Computed values

* H loss from cyclo[CCCH2CHCCHCH2CH]* to the surface, giving cyclo[CCCHCH2CHCCHCH]* + H*, on Pt(111): RPBE//rev-vdW-DF2 (remark: not checked against measurements) ΔrE for separately adsorbed species 0.23 eV
* dissociation of adsorbed H2 into 2 adsorbed H on Si-terminated Mo3Si(110) precovered with Si at 8.9 atoms/nm², slab area 1.35 × 10⁻¹⁴ cm² per cell: optB88-vdW//rev-vdW-DF2 (remark: the same calculation in rev-vdW-DF2 missed its lab check on clean surfaces' barriers; DFT didn't follow the whole path) energy barrier for the surface reaction from the adsorbed initial state 0.44 eV, Ea,rev (from separately adsorbed products) 1.15 eV, transition-state level on the energy profile, with the gas-phase reactant as zero 0.35 eV
* gaseous Si(NH2)2, name: diamidosilicon: G0W0@ωB97X-D3(BJ)//ωB97X-D3(BJ) ionization energy of occupied level 1, counted from the highest, degenerate levels grouped 8.9 eV, ionization energy of occupied level 2, counted from the highest, degenerate levels grouped 9.9 eV, ionization energy of occupied level 3, counted from the highest, degenerate levels grouped 11.3 eV, ionization energy of occupied level 4, counted from the highest, degenerate levels grouped 14.2 eV, ionization energy of occupied level 5, counted from the highest, degenerate levels grouped 16.6 eV, ionization energy of occupied level 6, counted from the highest, degenerate levels grouped 17.3 eV
* Re₁ on H-passivated diamond(111) (one H per top C atom): r²SCAN+rVV10 (remark: this method missed its lab check on metal adatoms; the adatom is metastable, as it's lower once it enters or rearranges the surface; it has partly or wholly broken a bond of the surface) ΔE_ads from the free atom (negative = exothermic) -0.611 eV
* F diffusion within the Σ5 symmetric tilt grain boundary with (310) boundary plane and [001] tilt axis in fcc Rh: RPBE (remark: the same calculation in r2SCAN missed its lab check) relative energy of substitutional F, referenced to the most stable F state there 0.06 eV, relative stability of the F_Rh–V_Rh pair (energy above the most stable F state there) 0.79 eV, relative energy of interstitial F, referenced to the most stable F state there 0.00 eV
* nitrided SiO2 on Si0.75Ge0.25(110) with the in-plane lattice constant of Si, Si atom (bonded to 1 O at 1.62 Å, 1 N at 1.75 Å and 2 Si at 2.30 to 2.39 Å; 1.8 Å from the defect's centre; 0.8 Å into the Si0.75Ge0.25 from the interface) at an N dangling bond (backed by two Si) (charge 0; spin moment 1 μB; 0.2 Å into the Si0.75Ge0.25 from the interface) in a stack: HSE06 ΔSCF (remark: atoms' shifts narrowly missed their lab check; one small model of the interface; the mean of any spin-split line; the defect has rebonded away from its first site; the frozen core made Si's shifts 12% too large in test molecules) shift in the silicon 2p core-electron binding energy from its mean inside the pristine Si0.75Ge0.25 1.33 eV
* H interstitial in amorphous In-Hf-O (In:Hf = 5:1), sample size 18 (sites that can act as electron traps), Fermi level at EC: DFT (r2SCAN) (remark: a learned potential made the glass; not checked against measurements) proportion of sites with a stable charge of +1 100 %
* SiH3I* on ScSi(010) (Sc/Si termination, cell with c < a < b): RPBE//rev-vdW-DF2 (remark: the same calculation in rev-vdW-DF2 missed its lab check; a pose with a barely broken bond is lower; some starts fell apart, so it may be short-lived) adsorption energy E_ads (negative = bound) -1.01 eV, reaction energy to form it from the gases SiH4, HI and H2 -1.62 eV
* clean (110) surface of tungsten, surface W atom (bonded to 10 W, and to Mg of the adsorbate; 0.1 Å below the adsorbate-free surface's top heavy atom; one of 2 alike) beside intact adsorbed MgCp2, adsorbate coverage of 0.88 per nm²: r²SCAN ΔSCF on r²SCAN+rVV10 geometries (remark: its lab check passed, but had no case like this; partly dissociated, with a bond stretched by over 18%) binding energy of the W 4f7/2 photoemission line (zero at the Fermi level, calibrated using one measured line) 30.86 eV, W 4f7/2 core-level shift with respect to the substrate line -0.53 eV, initial-state term of ΔEB(W 4f7/2) relative to the substrate line -0.37 eV, W 4f7/2 XPS shift due to final-state effects, measured from the substrate's own peak -0.16 eV
* interstitial H in amorphous In2O3 (in cells of 150 atoms), charge +1, hydroxyl O bonded to In at 2.15, 2.22 and 2.28 Å, next O at 1.62 Å from H: DFT (r2SCAN) (remark: a learned potential made the glass; this method's wavenumbers just missed their lab check) harmonic vibrational frequency of the O-H stretch 2957 cm-1, O–H bond distance 1.004 Å, q_Bader(H) 0.62 e
* V_O with added S near the a-Al2O3/a-In3GaZn2O8 interface, within non-crystalline Al2O3, 0.4 Å from interface no. 1: TASK (remark: one site in one model; shallow levels aren't counted; the passivant doesn't stay bonded at the defect; a more oxidized form may be more stable; its depth differs with its charge) lowest-formation-energy charge state with the Fermi level at the valence band edge of amorphous In3GaZn2O8 6 e
* amorphous In-Zn oxide (In:Zn = 1:3), Zn atom (bonded to 4 O at 1.93 to 2.10 Å), defect-free, quenched sample 6: DFT (r2SCAN) (remark: such values missed their lab check; a learned potential made the glass) ⁶⁷Zn quadrupole coupling constant (C_Q) 22.1 MHz, η (EFG) 0.74
* the reaction Ni(tmeda)Cl2(g) + 1/3 (CH3)2NNH2(g) → Ni(s) + tmeda(g) + 2/3 HCN(g) + 2 HCl(g), tmeda: tetramethylethylenediamine: rev-vdW-DF2 (remark: this method missed its lab check, putting depositions too far uphill) E_elec(products) − E_elec(reactants) 1.66 eV, Gibbs reaction energy at 200 °C, all gases at 1 bar each -0.47 eV, Gibbs reaction energy at 300 °C, all gases at 1 bar each -0.84 eV, Gibbs reaction energy at 400 °C, all gases at 1 bar each -1.21 eV
* HCOOH on the bare aluminum (111) surface, 0.91 intact molecules per nm²: r²SCAN+rVV10 adsorption-induced work function change -0.28 eV
* β-Si3N4(0001) with 6.0 × 10¹⁴ F/cm² and 6.0 × 10¹⁴ NH/cm², etch step (*N)2SiF2 + HF(g) + H2O(g) → (*N)SiF3 + *NH + H2O(g) (HF breaking the Si-N back bond, with H2O as the proton's relay; once the site has reacted with 1 HF; the site also has a dative bond to *NH2), simulation box with 1.50 nm² in-plane area: HSE06-D3(BJ)//r²SCAN+rVV10 (remark: one edge is a state of the slab's back; other bonds change too) computed HOMO–LUMO gap of the thin slab after the step (including surface states, any gaseous product removed) 4.99 eV, highest occupied orbital energy ε_HOMO of the slab relative to E_vac (post-step, any volatile product removed) -7.04 eV, lowest unoccupied eigenvalue of the reacted slab, referenced to the vacuum level, with no gas-phase products present -2.05 eV
* oxidation of the Si-Si linkage in SiH2(SiH3)-SiH3 (a molecular model of silicon) in aqueous media with H2O2 as the oxidant, 1 M etchant, +6 explicit H2O, multi-step oxidation: ωB97M-V/SMD//B3LYP-D4 (remark: this method missed its lab check) electronic energy change on forming the reactant complex from the isolated reactants -21.7 kJ/mol, electronic energy of the first transition state (Si-O bond formation) relative to the separated reactants 38.3 kJ/mol, electronic energy of the intermediate before bond cleavage, relative to separated reactants 35.0 kJ/mol, Eel(TS2) − Eel(separated reactants) for Si-O bond formation, Si-Si and O-O bond cleavage and H transfer 69.3 kJ/mol, electronic energy of the post-reaction complex with respect to the separated reactants -515.1 kJ/mol